Within r²SCAN, a neutral silver-on-aluminum antisite (AgAl) in ScAgCuAl (space group No. 216) (32-atom cell) is found to have a mean outward shift of the defect site's first shell of neighbours of 0.066 Å and a largest shift of a host atom of 0.068 Å.
Within BLYP, a neutral Ru vacancy in Y3Ru2Al9 (space group Immm) (28-atom cell, from the pure elements) (remark: doubtful: it includes the strain energy of another functional's geometry) is found to have a defect formation energy of 1.91 eV.
Within rigid-ion Morse (force field), Zr2GeSiO8 (space group No. 10) is found to have a volume of 10.8 Å³ per atom.
AlIn3N4 (space group No. 221) was studied in rSCAN (remark: doubtful: the cell and its end members may not have kept one structure), where its energy of mixing from InN and AlN in the Fm-3m structure equals 209.1 meV/atom.